DFT results

formula  space group  system  method  remark  surface energy [J/m2]
(10-10)-oriented BaCo2Al9 surface  P6/mmm  NM calculation  DFT-r2SCAN  -  1.38
Y2Si2O7 (YPS)  Fd-3m  (110) face  DFT-r2SCAN  -  1.04
(221)-oriented AcPb3 surface  Pm-3m  -  DFT-r2SCAN  -  0.56
(11-23)-oriented Mg3ZnInAsSe4 surface  R3m  -  DFT-r2SCAN  -  0.60
(21-31)-oriented LaY3Rh3PtSbTe3 surface  R3m  -  r2SCAN+rVV10  may be polar  1.25
ZrMo2N4  Cc  (42-1) surface  DFT-r2SCAN  may be polar  2.52
Cs3KNa2Y2(O2)F10  C2/c  (11-1) surface  r2SCAN+rVV10  -  0.55
Sc2O  Pn-3m  (100) surface  r2SCAN+rVV10  -  1.12
(001)-oriented U2Cr2C3 surface  C2/m  NM calculation  DFT-PBEsol  -  2.80
(101)-oriented W7N surface  I4/m  -  DFT-r2SCAN  -  3.04
(110)-oriented Mg4Pt2H surface  I-42m  -  DFT-PBEsol  -  1.02
(103)-oriented ZnSb2 surface  P4_12_12  -  DFT-r2SCAN  perhaps lowered by a distortion  0.44